Simulation summary

crystal	case	functional	remark	result
a free-standing (111) film of 4 cation layers cut from polar orthorhombic (Pca21) Hf0.5Zr0.5O2	polar axis c, Hf and Zr in alternate planes, with 1 × (OH⁻ added on the positive face and H⁺ added on the negative face) per 45 Å² cell	r²SCAN+rVV10	not checked against measurements	bulk-referenced out-of-plane strain between cation planes 1 and 2 (labeled from the face with positive bound polarization charge) 0.4 %; bulk-referenced out-of-plane strain between cation planes 2 and 3 (labeled from the face with positive bound polarization charge) -0.1 %; bulk-referenced out-of-plane strain between cation planes 3 and 4 (labeled from the face with positive bound polarization charge) -0.4 %
slab model of the orthorhombic Pca21 ZrO2 (001) surface (free-standing, 6 cation layers)	polar axis along c, under -3% biaxial strain, clean surfaces labeled by the as-cut polarization	r²SCAN+rVV10	this method missed its lab check; the film left that phase as it relaxed, and what it became depends on the search	bulk-referenced out-of-plane strain between cation planes 1 and 2 (labeled from the face with positive bound polarization charge) 2.9 %; bulk-referenced out-of-plane strain between cation planes 2 and 3 (labeled from the face with positive bound polarization charge) 2.0 %; bulk-referenced out-of-plane strain between cation planes 3 and 4 (labeled from the face with positive bound polarization charge) 1.6 %; bulk-referenced out-of-plane strain between cation planes 4 and 5 (labeled from the face with positive bound polarization charge) 2.0 %; bulk-referenced out-of-plane strain between cation planes 5 and 6 (labeled from the face with positive bound polarization charge) 2.9 %